## Y2VAsO8 (space group I-4m2, #119), (100) facet, film 10.6 angstroms in thickness
EV93 results
calculated minimum vertical band gap: 3.421 eV

## ZrCoSi (space group Pnma), (100) surface, 6.4 Å film
r2SCAN+rVV10 results
DOS near EF (about ±0.2 eV): 0.679 states/eV per atom